[MACE-MPA-0 (machine-learned potential)] Hf2NiP (P21/m): volume = 16.1 Å^3/atom
[HSE12s] SrAuAs (P-6m2), (11-20) surface, 4.4 Å film: calculated VBM–CBM gap = 0.49 eV
[r2SCAN meta-GGA] CoGa2Al6 (Immm), (001) surface, 12.5 Å film: work function φ = 4.55 eV
[HSE06 hybrid DFT] Ru2GeSi (Fm-3m, no. 225), neutral Si vacancy (V_Si), 32-atom supercell, referenced to the pure elements (remark: doubtful: it includes the strain energy of another functional's geometry): formation enthalpy = 1.68 eV
[mBEEF] copper germanium sulphide(010) surface (Fdd2, no. 43), 16.7 Å slab: electron affinity χ = 4.75 eV
[DFT (PBEsol)] FeAcNaH6 (P3m1, no. 156), neutral Na-on-Fe antisite (Na_Fe), 54-atom supercell, referenced to the pure elements: formation enthalpy = 1.83 eV
[DFT (PBEsol)] NbTi, slab cut parallel to the (110) plane, thickness: approx. 14 Å: near-Fermi-level density of states (DOS, window half-width ≈ 0.2 eV) = 1.715 states/eV per atom
[r2SCAN meta-GGA] CuPd2Mg (P4/mmm, no. 123), Co replacing Pd (Co_Pd), on 1 of 16 sublattice sites: energy of substitution = 1.49 eV
[HSE06 hybrid DFT] VLiF6(010) surface (C2/m, no. 12), 10.8 Å slab: nearest-neighbor distance averaged over all atoms = 1.780 Å, height difference between the highest and lowest nuclei in the film = 10.78 Å, shortest nearest-neighbor distance = 1.714 Å
[DFT-LDA] Ge3AsP2 (C2/m), Sb substituting for Ge (next to 1 Ge and 3 P), 1 in 18 (remark: doubtful: it includes the strain energy of another functional's geometry): energy of substitution = 1.03 eV
[r2SCAN meta-GGA] Sc5SnTe5 (C2/m): formation energy = -1.30 eV/atom
[HSE06 hybrid DFT] InAl3P2As2 (Cm): calculated VBM–CBM gap = 2.17 eV